compound  space group  case  functional  remark  result
hcp Ti(0001) / Al-terminated θ-CuAl2(110) junction  -  stack given from the bottom up, 3/1 in-plane cell matching, maximum strain 3%, parallel close-packed rows  PBEsol + Landauer transport  the same calculation in r2SCAN missed its lab check on sharp joins of pure metals; an idealized interface; a layer is distorted or partly rebuilt; may not be converged; its magnetic state is unsure  specific resistance 5.82 fΩ m²; Landauer conductance per unit cross-sectional area 0.1423 ×10¹⁵ S/m²
PtAl2  Fm-3m  fluorite-type structure, in shear on (110) along [1-10], other stresses relaxed  DFT (r2SCAN)  past the peak, where the crystal may have given way; past the first instability in r2SCAN  volumetric strain at a shear strain of 43.8% -10.1 %
a free-standing (-111) film of 6 cation layers cut from monoclinic (P21/c) ZrO2  -  bare, doped with 1 Mg for Zr and 1 O vacancy per 44 Å² cell, dopants in the second cation layer  PBEsol on r2SCAN+rVV10 geometries  not checked against measurements; includes a move of the O vacancy to the surface  ΔE_sol for host + rock-salt MgO → Mg-doped host + monoclinic ZrO2 1.208 eV per Mg; vacuum-level step change ΔΔE_vac (doped minus undoped, dopant side minus opposite side) -0.61 eV
amorphous InGaZnO_x (In/Ga/Zn molar ratio 3/2/1)  -  O atom (neighbours Ga at 1.88 Å (which has 4 O), Ga at 2.01 Å (5 O), In at 2.13 Å (5 O), In at 2.45 Å (5 O); 3.39 Å from the defect) at an O vacancy (charge 0; the missing O was bonded to 1 In, 1 Ga and 2 Zn; nearest metals In at 1.7 Å, Zn at 1.9 Å, Zn at 2.2 Å, Ga at 2.6 Å and In at 3.6 Å), 1 eV broadening, energies calibrated against the measured ZnO peak  r2SCAN with half a core hole  not checked against measurements; a learned potential made the glass; includes a lasting rearrangement of the glass  cross section at the 1st of 4 maxima in the O K-edge NEXAFS spectrum 1.16 Mb; σ_abs at O K-edge peak 2 of 4 0.88 Mb; maximum cross-section of the 3rd of 4 peaks in the O K-edge absorption spectrum 1.19 Mb; σ_abs at the 4th of 4 O K-edge maxima 0.41 Mb
scandium trialuminide  Pm-3m, #221  random substitution of aluminum by tungsten, 2.9 defects per 100 lattice sites, i.e. 4% of the Al sublattice, static lattice, directionally averaged  PBEsol + Kubo-Greenwood  -  residual electrical resistivity 63.8 micro-ohm cm; specific residual resistivity of the defects ρ0/c 22 μΩ cm per % of sites
Nb4N3  I4/mmm, #139  interstitial hydrogen (H(i)) diffusion, in the (001) plane, along the overall fastest direction, excluding tunneling, 1 bar H2 atmosphere, hypothetical dilute solution without compound formation  PBEsol + harmonic transition-state theory on rescaled r2SCAN geometries and vibrations  not checked against measurements; a lower path may have been missed; beyond the dilute limit, so only a formal value  log₁₀ of the permeability Φ (atoms m⁻¹ s⁻¹) at 100 °C -16.4; log₁₀ of the permeability Φ (atoms m⁻¹ s⁻¹) at 400 °C -0.2; log₁₀ of the permeability Φ (atoms m⁻¹ s⁻¹) at 800 °C 7.3
4H-carborundum  -  chlorine dopant on a carbon site neighboring an arsenic dopant on a silicon site (Cl(C)–As(Si)), most stable configuration of each charge state  hybrid DFT (HSE06)  not checked against measurements  lowest principal value of the elastic dipole tensor for q = +1, EF = E_VBM (positive = expansive) 21.8 eV; intermediate principal double-force moment of the defect (elastic dipole, positive = expansive), charge +1, Fermi level at the top of the valence band 22.3 eV; largest principal value of the elastic dipole tensor in charge state +1 with the Fermi level at the VBM (positive for lattice expansion) 24.6 eV
c-BN:S (F-43m) with S_N on 6.25% of N sites, 5.3×10²¹ cm⁻³  -  neutral dopants arranged periodically, fixed undoped r2SCAN cell, without spin-orbit interaction  TASK on r2SCAN geometries  not checked against measurements; the Fermi level is uncertain  EF − EC 1.097 eV
gallium zinc oxide (amorphous, 1 Ga per 5 Zn)  -  O atom (neighbours Zn at 1.94 Å (which has 4 O), Zn at 1.95 Å (3 O), Zn at 2.00 Å (4 O), Zn at 2.09 Å (5 O); 3.69 Å from the defect) at an O vacancy holding one H (charge 0; as H on metal; the missing O was bonded to 5 Zn; nearest metals Zn at 2.0 Å, Zn at 2.2 Å, Zn at 2.2 Å, Zn at 2.4 Å and Zn at 2.5 Å)  DFT (r2SCAN)  a learned potential made the glass; it may ionize in a larger cell; this form is never the stable one in HSE06  integrated s spin density within the atom's PAW sphere 0.007 electrons; p component of the local spin magnetization in the PAW sphere 0.047 electrons
an extra Ge atom in amorphous Ru70Ta30  -  relaxed from the largest voids, mean over sites  DFT (r2SCAN)  this method missed its lab check; a learned potential made the glass; other atoms move most in some hops; single hops understate the barrier to diffusion  Em of the easiest single hop 1.32 eV
2×1-reconstructed Si0.5Ge0.5(100) with one H on each dimer atom, modified by H-to-F replacement at 6.5 per nm²  -  recoil ejection of Si from the surface, kick along the outward normal to the Si atom and not to its ligands, which has 3 Si-F and 1 Si-Ge bonds to the surface or its ligands and lies 0.98 Å below the highest atom, 1.22 nm² cell at 0 K, one trajectory after a recoil of 5.487 eV  r2SCAN molecular dynamics  -  ΔE_pot(t = 29.43 fs) 4.17 eV; ΔE_pot(t = 58.85 fs) 3.82 eV
indium gallium oxide (amorphous, 2 In per 1 Ga)  -  O atom (bonded to 2 In and 1 Ga at 1.85 to 2.16 Å), quenched structure 3, no defects  HSE06 on r2SCAN geometries  such values missed their lab check; a learned potential made the glass  nuclear quadrupole coupling constant C_Q of ¹⁷O 5.37 MHz